Computed values

Crystal; Symmetry; Theory; Mean electron effective mass [m_e]
Br3ClRb4; Im-3m, no. 229; WC; 0.31